DFT results

Task: estimate the r2SCAN on r2SCAN+rVV10 geometries result for a surface O atom (bonded to H, and to N of the adsorbate; accepting an H bond from O, donating an H bond to O; 0.5 Å above the adsorbate-free surface's top heavy atom) beside reacted NH (turned into H2NO (with OH from the slab, on Si)) on α-quartz SiO₂(0001) with a geminal silanol surface concentration of 9.7 × 10¹⁴ cm⁻² (areal coverage of 0.70 per square nanometer) (remark: other products may be lower).
Answer: net Bader charge of the oxygen atom in the ground state -0.89 e and Bader charge of O with the core hole (hole charge included) -0.57 e

Task: estimate the r2SCAN on r2SCAN+rVV10 geometries result for a surface O atom (bonded to H and Hf, and to Hf of the adsorbate; 0.1 Å above the adsorbate-free surface's top heavy atom) beside the adsorbed product of the step O-HfBr3* + H2O → O-HfBr2(OH)* + HBr (earlier: HfBr4 binds at O-H and loses Br as HBr) on hydroxyl-covered monoclinic HfO₂(1̄11) with OH densities of 2.3 nm⁻² (terminal) and 2.3 nm⁻² (bridging) (areal coverage of 0.76 per square nanometer) (remark: the product may have lower forms).
Answer: net Bader charge of the oxygen atom in the ground state -1.30 e and Bader charge of O with the core hole (hole charge included) -0.83 e